First-principles data

r2SCAN predicts that Mn2CrSnS6 (space group R3) has a density of 4.093 g/cm3, a mean nearest-neighbor separation of 2.455 Å, a lattice parameter a of 6.268 Å, a c-axis length of 16.92 Å and a mean distance between the tin site and the 6 closest atoms of 2.592 Å. r2SCAN gives Ir2HgGa (space group Pm-3m) a density of 17.41 g/cm3, a mean nearest-neighbor separation of 2.637 Å and a lattice parameter a of 6.298 Å. HSE06 gives Ca2ScBiO6 (space group R-3) a density of 5.426 g/cm3, a mean nearest-neighbor separation of 2.128 Å, a lattice parameter a of 5.693 Å, a c-axis length of 14.06 Å and a mean distance between the calcium site and the 6 closest atoms of 2.476 Å. HSE06 predicts that BaSrAgSb (space group F-43m) has a density of 5.541 g/cm3, a mean nearest-neighbor separation of 3.537 Å, a lattice parameter a of 8.168 Å and a mean distance between the antimony site and the 8 closest atoms of 3.537 Å. r2SCAN predicts that PdCo2PtSn2 (space group P3m1) has a density of 11.50 g/cm3, a mean nearest-neighbor separation of 2.606 Å, a lattice parameter a of 4.449 Å, a c-axis length of 5.532 Å and a Sn-site bond distance averaged over the first neighbor shell of 2.667 Å. r2SCAN predicts that TaNbN (space group P4/nmm) has a density of 12.15 g/cm3, a mean nearest-neighbor separation of 2.240 Å, a lattice parameter a of 3.137 Å, a c-axis length of 7.998 Å and a Nb-site bond distance averaged over the first neighbor shell of 2.247 Å. r2SCAN+D3(BJ) predicts that C2H10N2S5 (space group P21212) has a density of 1.473 g/cm3, a mean nearest-neighbor separation of 1.274 Å, a lattice parameter a of 9.590 Å, a unit-cell parameter b of 12.11 Å, a c-axis length of 4.317 Å and a S-site bond distance averaged over the first neighbor shell of 1.580 Å. PBEsol gives InGaP2 (space group Cmmm) a density of 5.557 g/cm3, a mean nearest-neighbor separation of 2.637 Å, a lattice parameter a of 7.042 Å, a unit-cell parameter b of 12.47 Å, a c-axis length of 3.355 Å and a P-site bond distance averaged over the first neighbor shell of 3.018 Å. PBEsol predicts that MgSbF5 (space group Immm) has a density of 3.870 g/cm3, a lattice parameter a of 3.824 Å, a unit-cell parameter b of 6.613 Å, a c-axis length of 8.181 Å and a mean distance between the antimony site and the 4 closest atoms of 2.196 Å. r2SCAN gives LuSc5Se4Te4 (space group P-1) a density of 5.457 g/cm3, a mean nearest-neighbor separation of 2.759 Å, a lattice parameter a of 7.193 Å, a unit-cell parameter b of 7.988 Å, a c-axis length of 7.989 Å and a mean distance between the tellurium site and the 5 closest atoms of 2.973 Å. r2SCAN gives Zn3Ge (space group P63/mmc) a density of 6.990 g/cm3, a mean nearest-neighbor separation of 2.688 Å, a lattice parameter a of 5.398 Å, a c-axis length of 5.061 Å and a mean distance between the zinc site and the 12 closest atoms of 2.835 Å. r2SCAN gives FeMoO4 (space group Cmcm) a density of 4.482 g/cm3, a mean nearest-neighbor separation of 1.812 Å, a lattice parameter a of 5.781 Å, a unit-cell parameter b of 8.543 Å, a c-axis length of 6.474 Å and a mean distance between the iron site and the 4 closest atoms of 2.077 Å. In experiments on FeMoO4 (β (MnMoO4 type, monoclinic), C2/m), the density is 4.368 g/cm³ (X-ray density). r2SCAN gives Ni6IrCo (space group P4/mmm) a density of 11.16 g/cm3, a mean nearest-neighbor separation of 2.491 Å, a lattice parameter a of 5.063 Å, a c-axis length of 3.500 Å and a mean distance between the nickel site and the 12 closest atoms of 2.513 Å. r2SCAN predicts that Au6GeSO8 (space group I41/amd) has a density of 10.44 g/cm3, a mean nearest-neighbor separation of 1.889 Å, a lattice parameter a of 6.989 Å, a c-axis length of 18.42 Å and an Au-site bond distance averaged over the first neighbor shell of 2.409 Å. r2SCAN gives Sr2TiNbO6 (space group Fm-3m) a density of 5.437 g/cm3, a mean nearest-neighbor separation of 2.147 Å, a lattice parameter a of 7.954 Å and a mean distance between the titanium site and the 6 closest atoms of 1.977 Å. PBEsol predicts that Ti3Cr5 (space group Cmmm) has a density of 6.580 g/cm3, a mean nearest-neighbor separation of 2.512 Å, a lattice parameter a of 5.892 Å, a unit-cell parameter b of 8.363 Å, a c-axis length of 4.134 Å and a mean distance between the titanium site and the 8 closest atoms of 2.558 Å. r2SCAN predicts that Ba2CoAuN2 (space group Pmmm) has a density of 7.560 g/cm3, a mean nearest-neighbor separation of 2.216 Å, a lattice parameter a of 3.633 Å, a unit-cell parameter b of 4.129 Å, a c-axis length of 8.179 Å and a mean distance between the gold site and the 2 closest atoms of 2.065 Å. r2SCAN gives HgNiC4N4S4 (space group I-4) a density of 2.791 g/cm3, a mean nearest-neighbor separation of 1.456 Å, a lattice parameter a of 10.69 Å, a c-axis length of 5.118 Å and a mean distance between the nickel site and the 4 closest atoms of 1.897 Å. r2SCAN gives SbGaS2Se (space group Cm) a density of 3.757 g/cm3, a mean nearest-neighbor separation of 2.369 Å, a lattice parameter a of 11.93 Å, a unit-cell parameter b of 3.682 Å, a c-axis length of 7.500 Å and a conventional-cell β of 116.2 deg. PBEsol predicts that K2CO3 (space group P21/m) has a density of 2.323 g/cm3, a mean nearest-neighbor separation of 1.743 Å, a lattice parameter a of 3.688 Å, a unit-cell parameter b of 10.59 Å, a c-axis length of 5.063 Å and a conventional-cell β of 92.54 deg. In experiments on K2CO3 (P21/c), the density is 2428 kg/m³ (293 K). PBEsol gives PbGeAs2 (space group I-42d) a density of 7.050 g/cm3, a mean nearest-neighbor separation of 2.572 Å, a lattice parameter a of 7.049 Å, a c-axis length of 8.148 Å and a mean distance between the lead site and the 4 closest atoms of 2.992 Å. PBEsol predicts that KInSe2 (space group R-3m) has a density of 4.830 g/cm3, a mean nearest-neighbor separation of 2.899 Å, a lattice parameter a of 4.048 Å, a c-axis length of 22.67 Å and a mean distance between the potassium site and the 6 closest atoms of 3.262 Å. PBEsol predicts that Fe8Au (space group Immm) (spin-unpolarized) (remark: doubtful: the cells may differ in a second way, such as a distortion that only some of them made, so their differences needn't come from the stated change) has a density of 11.13 g/cm3 and a mean nearest-neighbor separation of 2.316 Å. r2SCAN gives Fe2Cu3Ge (space group P63/mmc) a density of 8.320 g/cm3, a mean nearest-neighbor separation of 2.464 Å, a lattice parameter a of 4.761 Å, a c-axis length of 7.624 Å and a mean distance between the iron site and the 16 closest atoms of 2.801 Å.